Y2Mg2Ru in I4/mmm was studied in r²SCAN+rVV10, where its total magnetic moment per atom equals 0.00 μB per atom.
N1 S1 Ta1 in R-3m, #166 was studied in HSE06, where its total magnetic moment per atom equals 0.00 μB per atom.